Q: What does GGA-PBE give for orthorhombic HgMgRb4Te4 [I222, No. 23]?
A: The heat of formation is -0.91 eV/atom.

Q: What does r²SCAN give for LuNiGe2 [Immm]?
A: The heat of formation is -0.66 eV/atom.

Task: estimate the r²SCAN result for orthorhombic AuMgCl3 [Pnma, No. 62].
Answer: heat of formation -1.38 eV/atom

Task: estimate the r2SCAN+rVV10 result for Rb2CuRhBr6 [C2/m].
Answer: heat of formation -1.08 eV/atom

Task: estimate the r2SCAN+rVV10 result for trigonal Pd2HgTe3 [P-3m1, No. 164].
Answer: heat of formation -0.34 eV/atom

Task: estimate the r²SCAN result for rhombohedral ZrSr2GeO6 [R32, No. 155].
Answer: heat of formation -3.01 eV/atom

Task: estimate the r2SCAN+U result for SrCoCl4 [I41/a].
Answer: heat of formation -1.94 eV/atom

Q: What does r²SCAN give for rhombohedral LiRb3Sb4O12 [R3, No. 146]?
A: The heat of formation is -1.74 eV/atom.

Task: estimate the r2SCAN+U result for monoclinic UO2Br2 [C2/m, No. 12].
Answer: heat of formation -2.27 eV/atom
Measurements on UO2Br2 (phase not stated) find a formation enthalpy of -276.6 kcal/mol (298 K).

Task: estimate the r²SCAN result for hexagonal V6ScGe4As2 [P6/mmm, No. 191].
Answer: heat of formation -0.55 eV/atom

Q: What does GGA-PBE give for orthorhombic Co2Na5H13 [Amm2, No. 38]?
A: The heat of formation is -0.18 eV/atom.

Q: What does HSE06+D3 give for tetragonal SnHgTl2Se4 [I-42m, No. 121]?
A: The heat of formation is -0.43 eV/atom.

Q: What does GGA-PBE give for orthorhombic IrSc3C4 [Immm, No. 71]?
A: The heat of formation is -0.51 eV/atom.

Task: estimate the HSE result for orthorhombic BeSrLi2F6 [F222, No. 22].
Answer: heat of formation -3.40 eV/atom

Task: estimate the r²SCAN result for tetragonal CaBeC2O6 [I-42d, No. 122].
Answer: heat of formation -2.23 eV/atom

Task: estimate the r²SCAN result for face-centered cubic Pa.
Answer: heat of formation 0.03 eV/atom